DFT results

* one Au adatom on free-standing monolayer 1H-MoS2 with two S vacancies, one per face at the closest possible separation, under 6% biaxial tensile strain: rev-vdW-DF2 on r²SCAN+rVV10 geometries (remark: not checked against measurements; leaving the opening costs more) activation energy for penetration of the sheet from the site where it lands 0.25 eV
* one N atom on defective freestanding ML 1H-WS2 (single S vacancy in the top plane): rev-vdW-DF2 on r²SCAN+rVV10 geometries (remark: r2SCAN+rVV10 missed the one such barrier measured; a lower path may be missing; the atom probably desorbs more easily than it passes; partly strain, at r2SCAN+rVV10's lattice constant) barrier to pass through the sheet from where it lands, from above 7.36 eV, penetration barrier from the lower side, relative to the initially adsorbed state 2.17 eV
* single Y atom on S-deficient freestanding monolayer 1T-TiS2, one S atom removed from the top surface: rev-vdW-DF2 on r²SCAN+rVV10 geometries (remark: not checked against measurements) penetration barrier from above, relative to the landing site 1.66 eV, out-of-plane diffusion barrier across the sheet from the bottom side, from the landing site 1.82 eV
* one S atom on free-standing graphene with a trivacancy: r²SCAN+rVV10 (remark: r2SCAN+rVV10 missed the one such barrier measured; bonds of the sheet break open; only between two bound sites, not for getting free; the top is a crossing of two spin states, not a saddle; leaving the opening costs more) barrier to cross the sheet from the site where it first adsorbs 0.40 eV